First-principles data

Q: What does r²SCAN give for a Zn atom (bonded to 4 O; 3.92 Å from the defect) at an O vacancy (charge 0; the missing O was bonded to 1 In and 3 Zn; nearest metals In at 1.6 Å, Zn at 1.8 Å, Zn at 2.2 Å, Zn at 2.6 Å and In at 3.2 Å) in InGaZnO$_4$ in the amorphous state (remark: not checked against measurements; a learned potential made the glass; with the core hole its sign may differ)?
A: The initial-state Zn 1s core-level shift (CLS) from the mean Zn binding energy in the defect-free film is 0.10 eV and the initial-state Zn 1s core-level binding energy shift relative to the same atom in the defect-free structure is 0.05 eV.

Task: estimate the r²SCAN result for a Zn atom (bonded to 5 O; 3.24 Å from the defect) at an O vacancy (charge 0; the missing O was bonded to 1 In, 1 Ga and 1 Zn; nearest metals Zn at 1.5 Å, Ga at 1.6 Å, In at 2.5 Å, Ga at 3.1 Å and Ga at 3.1 Å) in amorphous indium gallium zinc oxide with an atomic ratio of In:Ga:Zn = 1:3:2 (remark: not checked against measurements; a learned potential made the glass; with the core hole its sign may differ).
Answer: initial-state Zn 1s core-level shift (CLS) from the mean Zn binding energy in the defect-free film -0.11 eV and initial-state Zn 1s core-level binding energy shift relative to the same atom in the defect-free structure -0.05 eV

Q: What does r²SCAN give for a Zn atom (with a share of the trapped electrons; neighbours O at 2.01, 2.02 and 2.11 Å; nearest metal Zn at 2.54 Å; 2.5 Å from the defect) at an O vacancy holding one H (charge -1; as H on metal; the missing O was bonded to 1 In and 3 Zn; nearest metals Zn at 1.8 Å, Zn at 2.2 Å, In at 2.3 Å, Zn at 2.5 Å and Zn at 3.1 Å) in amorphous In-Zn oxide (In:Zn = 1:5) (remark: not checked against measurements; a learned potential made the glass; it may ionize in a larger cell; metals trap two of the electrons, and in HSE06 such forms are almost never as stable as charge +1; without the cell's charged background, about 0.2 eV higher per unit of positive charge; with the core hole its sign may differ)?
A: The initial-state Zn 1s core-level shift (CLS) from the mean Zn binding energy in the defect-free film is 0.93 eV and the initial-state Zn 1s core-level binding energy shift relative to the same atom in the defect-free structure is 0.90 eV.

Q: What does r²SCAN give for a Zn atom (bonded to 4 O; to 5 O without the defect; 3.92 Å from the defect) at interstitial H (charge +1; as a hydroxyl; nearest metals Zn at 2.5 Å, Zn at 2.5 Å, In at 2.6 Å, Zn at 2.7 Å and In at 2.7 Å) in amorphous indium gallium zinc oxide with an atomic ratio of In:Ga:Zn = 1:1:4 (remark: not checked against measurements; a learned potential made the glass; includes a lasting rearrangement of the glass; without the cell's charged background, about 0.2 eV higher per unit of positive charge; with the core hole its sign may differ)?
A: The initial-state Zn 1s core-level shift (CLS) from the mean Zn binding energy in the defect-free film is 0.11 eV and the initial-state Zn 1s core-level binding energy shift relative to the same atom in the defect-free structure is 0.08 eV.

Task: estimate the r²SCAN result for a Zn atom (bonded to 4 O; to 5 O without the defect; 3.99 Å from the defect) at an O vacancy (charge 0; the missing O was bonded to 2 In, 1 Ga and 1 Zn; nearest metals Zn at 1.4 Å, In at 2.3 Å, In at 2.4 Å, Ga at 2.4 Å and Zn at 3.5 Å) in amorphous indium gallium zinc oxide with an atomic ratio of In:Ga:Zn = 2:1:1 (remark: not checked against measurements; a learned potential made the glass; it may ionize in a larger cell; with the core hole its sign may differ).
Answer: initial-state Zn 1s core-level shift (CLS) from the mean Zn binding energy in the defect-free film 0.29 eV and initial-state Zn 1s core-level binding energy shift relative to the same atom in the defect-free structure 0.31 eV

Q: What does r²SCAN give for a Zn atom (bonded to 4 O; 2.70 Å from the defect) at an O vacancy holding two H (charge 0; as two H on metals; the missing O was bonded to 3 Ga; nearest metals Ga at 1.6 Å, Ga at 2.2 Å, Ga at 3.1 Å, Zn at 3.2 Å and Ga at 3.3 Å) in non-crystalline Ga-Zn oxide of metal composition Ga:Zn = 2:1 (remark: not checked against measurements; a learned potential made the glass; with the core hole its sign may differ)?
A: The initial-state Zn 1s core-level shift (CLS) from the mean Zn binding energy in the defect-free film is 0.57 eV and the initial-state Zn 1s core-level binding energy shift relative to the same atom in the defect-free structure is 0.24 eV.

Task: estimate the r²SCAN result for a Zn atom (bonded to 4 O; 3.71 Å from the defect) at an O vacancy (charge 0; the missing O was bonded to 4 Zn; nearest metals Zn at 1.6 Å, Zn at 1.7 Å, Zn at 1.7 Å, Zn at 1.9 Å and Zn at 3.7 Å) in non-crystalline Ga-Zn oxide of metal composition Ga:Zn = 1:5 (remark: not checked against measurements; a learned potential made the glass; with the core hole its sign may differ).
Answer: initial-state Zn 1s core-level shift (CLS) from the mean Zn binding energy in the defect-free film -0.12 eV and initial-state Zn 1s core-level binding energy shift relative to the same atom in the defect-free structure -0.03 eV

Task: estimate the r²SCAN result for a Zn atom (neighbours O at 1.89, 1.94, 1.97 and 2.03 Å; nearest metal Zn at 2.88 Å) in amorphous In-Ga-Zn oxide (In:Ga:Zn = 4:1:1) (defect-free, quenched sample 2) (remark: not checked against measurements; a learned potential made the glass).
Answer: initial-state Zn 1s core-level shift (CLS) from the mean Zn binding energy in the defect-free film -0.26 eV

Q: What does r²SCAN give for a Zn atom (bonded to 5 O; 2.59 Å from the defect) at interstitial H (charge +1; as a hydroxyl; nearest metals Zn at 2.4 Å, Zn at 2.5 Å, Zn at 2.6 Å, Zn at 2.8 Å and Zn at 2.9 Å) in amorphous indium gallium zinc oxide with an atomic ratio of In:Ga:Zn = 1:3:6 (remark: not checked against measurements; a learned potential made the glass; includes a lasting rearrangement of the glass; without the cell's charged background, about 0.2 eV higher per unit of positive charge; with the core hole its sign may differ)?
A: The initial-state Zn 1s core-level shift (CLS) from the mean Zn binding energy in the defect-free film is 0.45 eV and the initial-state Zn 1s core-level binding energy shift relative to the same atom in the defect-free structure is 0.18 eV.

Q: What does r²SCAN give for a Zn atom (bonded to 5 O; 3.03 Å from the defect) at an O vacancy holding one H (charge -1; as H on metal; the missing O was bonded to 2 In and 2 Zn; nearest metals Zn at 1.8 Å, In at 2.0 Å, Zn at 2.3 Å, In at 2.7 Å and In at 3.7 Å) in amorphous In-Ga-Zn oxide (In:Ga:Zn = 5:1:6) (remark: not checked against measurements; a learned potential made the glass; it may ionize in a larger cell; metals trap two of the electrons, and in HSE06 such forms are almost never as stable as charge +1; without the cell's charged background, about 0.2 eV higher per unit of positive charge; with the core hole its sign may differ)?
A: The initial-state Zn 1s core-level shift (CLS) from the mean Zn binding energy in the defect-free film is -0.31 eV and the initial-state Zn 1s core-level binding energy shift relative to the same atom in the defect-free structure is -0.41 eV.

Task: estimate the r²SCAN result for a Zn atom (bonded to 3 O and 1 H; to 4 O without the defect; 1.79 Å from the defect) at an O vacancy holding one H (charge +1; as H on metal; the missing O was bonded to 1 In and 3 Zn; nearest metals Zn at 1.9 Å, Zn at 2.0 Å, In at 2.3 Å, Zn at 2.4 Å and Zn at 3.1 Å) in non-crystalline In-Zn oxide of metal composition In:Zn = 1:3 (remark: not checked against measurements; a learned potential made the glass; without the cell's charged background, about 0.2 eV higher per unit of positive charge; with the core hole its sign may differ).
Answer: initial-state Zn 1s core-level shift (CLS) from the mean Zn binding energy in the defect-free film 0.87 eV and initial-state Zn 1s core-level binding energy shift relative to the same atom in the defect-free structure 0.78 eV

Q: What does r²SCAN give for a Zn atom (bonded to 5 O; 3.96 Å from the defect) at interstitial H (charge -1; as H on metal; nearest metals Ga at 1.8 Å, In at 2.0 Å, In at 2.7 Å, In at 3.0 Å and Ga at 3.0 Å) in amorphous indium gallium zinc oxide with an atomic ratio of In:Ga:Zn = 2:2:1 (remark: not checked against measurements; a learned potential made the glass; usually not the lowest form at this charge; without the cell's charged background, about 0.2 eV higher per unit of positive charge; with the core hole its sign may differ)?
A: The initial-state Zn 1s core-level shift (CLS) from the mean Zn binding energy in the defect-free film is -0.14 eV and the initial-state Zn 1s core-level binding energy shift relative to the same atom in the defect-free structure is -0.07 eV.

Task: estimate the r²SCAN result for a Zn atom (bonded to 4 O; 2.39 Å from the defect) at interstitial H (charge +1; as a hydroxyl; nearest metals Ga at 2.3 Å, Zn at 2.4 Å, Ga at 2.8 Å, In at 3.1 Å and Zn at 3.2 Å) in amorphous In-Ga-Zn oxide (In:Ga:Zn = 4:2:3) (remark: not checked against measurements; a learned potential made the glass; without the cell's charged background, about 0.2 eV higher per unit of positive charge; with the core hole its sign may differ).
Answer: initial-state Zn 1s core-level shift (CLS) from the mean Zn binding energy in the defect-free film 0.25 eV and initial-state Zn 1s core-level binding energy shift relative to the same atom in the defect-free structure 0.16 eV

Task: estimate the r²SCAN result for a Zn atom (bonded to 4 O; 3.99 Å from the defect) at an O vacancy (charge 0; the missing O was bonded to 1 In, 1 Ga and 2 Zn; nearest metals Zn at 1.6 Å, Zn at 1.7 Å, In at 2.1 Å, Ga at 2.9 Å and Ga at 3.7 Å) in amorphous indium gallium zinc oxide with an atomic ratio of In:Ga:Zn = 1:1:2 (remark: not checked against measurements; a learned potential made the glass; includes a lasting rearrangement of the glass; with the core hole its sign may differ).
Answer: initial-state Zn 1s core-level shift (CLS) from the mean Zn binding energy in the defect-free film -0.06 eV and initial-state Zn 1s core-level binding energy shift relative to the same atom in the defect-free structure 0.19 eV

Q: What does r²SCAN give for a Zn atom (bonded to 5 O; to 4 O without the defect; 3.87 Å from the defect) at an O vacancy (charge 0; the missing O was bonded to 1 In and 3 Zn; nearest metals In at 1.9 Å, Zn at 2.0 Å, Zn at 2.5 Å, Zn at 2.6 Å and Zn at 3.3 Å) in amorphous In-Zn oxide (In:Zn = 1:2) (remark: not checked against measurements; a learned potential made the glass; the structure isn't a minimum in HSE06; includes a lasting rearrangement of the glass; with the core hole its sign may differ)?
A: The initial-state Zn 1s core-level shift (CLS) from the mean Zn binding energy in the defect-free film is 0.21 eV and the initial-state Zn 1s core-level binding energy shift relative to the same atom in the defect-free structure is 0.20 eV.

Q: What does r²SCAN give for a Zn atom (bonded to 5 O; 3.71 Å from the defect) at an O vacancy (charge 0; the missing O was bonded to 2 In and 2 Zn; nearest metals Zn at 1.6 Å, In at 1.7 Å, In at 2.4 Å, Zn at 2.4 Å and Zn at 3.7 Å) in amorphous indium gallium zinc oxide with an atomic ratio of In:Ga:Zn = 2:1:3 (remark: not checked against measurements; a learned potential made the glass; with the core hole its sign may differ)?
A: The initial-state Zn 1s core-level shift (CLS) from the mean Zn binding energy in the defect-free film is -0.20 eV and the initial-state Zn 1s core-level binding energy shift relative to the same atom in the defect-free structure is -0.05 eV.